DFT results

Calculations on Zn at the Σ17 (410)[001] symmetric tilt grain boundary in fcc Cu (segregant areal density 1.26 nm^-2) with RPBE (remark: the same calculation in r2SCAN missed its lab check) yield an E_seg at the most stable site (reference: most stable site in bulk Cu, negative = bound) of -0.18 eV.